Within SCAN, MoO12TeW2 (Pmmm) (remark: doubtful: it includes the strain energy of another functional's geometry) is found to have an excess enthalpy over a mechanical mixture of P4/mmm W3MoO12 and P4/mmm Te3MoO12 of -15.27 meV atom⁻¹.